Simulation summary

r2SCAN+rVV10 gives a freestanding (112̄0)-oriented α-Al₂O₃ (corundum structure, R3̄c) film 8 cation layers thick (indexed on a 4.8 × 4.8 × 13.0 Å cell, bare) (remark: not checked against measurements) a surface stress fxx (x along the 5.12 Å cell edge, tensile > 0) of 0.50 N/m, a τ⊥ (surface stress normal to the 5.12 Å cell edge, tension positive) of 3.36 N/m and an absolute value of the shear surface stress τxy with x parallel to the 5.12 Å lattice vector of 1.27 N/m.
r2SCAN+rVV10 predicts that a vacuum-separated HfO₂ (112) slab containing 8 cation planes and constructed from the tetragonal structure (space group P42/nmc) (indexed on a 3.6 × 3.6 × 5.2 Å cell, at +1.5% biaxial strain, bare) (remark: not checked against measurements; it may have no barrier to the lower form; only metastable) has a surface stress fxx (x along the 5.12 Å cell edge, tensile > 0) of -6.70 N/m, a τ⊥ (surface stress normal to the 5.12 Å cell edge, tension positive) of 0.23 N/m and an absolute value of the shear surface stress τxy with x parallel to the 5.12 Å lattice vector of 0.07 N/m.
r2SCAN+rVV10 gives a free-standing (100) film of 6 cation layers cut from brookite (Pbca) TiO2 (indexed on a 9.2 × 5.4 × 5.1 Å cell, with 1 × (O replaced by 2 Cl) on each face per 28 Å² cell) (remark: not checked against measurements) a surface stress fxx (x along the 5.12 Å cell edge, tensile > 0) of -4.95 N/m, a τ⊥ (surface stress normal to the 5.12 Å cell edge, tension positive) of -2.33 N/m and an absolute value of the shear surface stress τxy with x parallel to the 5.12 Å lattice vector of 0.11 N/m.